Compound & Case & Method & Remark & Molecular E_ads, negative for exothermic adsorption [eV] \\
\hline
α-cristobalite SiO2(101) with 4.9 single silanols per nm² & MoOCl4 adsorbed, 1.63 nm² cell & optB88-vdW//r²SCAN+rVV10 & not checked against measurements & -0.99 \\
non-crystalline Si3N4 with 4.3 surface NH2 and 4.3 surface NH per square nanometer & butyltrihydroxysilane adsorbed, surface cell area 1.16 nm² & HSE06-D3(BJ)//r²SCAN+rVV10 & not checked against measurements; one patch of a glass that a learned potential made; the slab has a lower form & -1.54 \\
bare W(110) & tetrakis(dimethylamido)titanium adsorbed, 1.13 nm² cell & rev-vdW-DF2//r²SCAN+rVV10 & this method missed its lab check on desorption & -3.28 \\
bare Ru(0001) surface & bis(cyclopentadienyl)ruthenium adsorbed on a full inhibitor layer of butanal (bound by butanal → C4H7O* + ½ H2; 3.8 per nm²), less one molecule per cell,, surface cell area 1.57 nm² & optB88-vdW//r²SCAN+rVV10 & not checked against measurements & -1.02 \\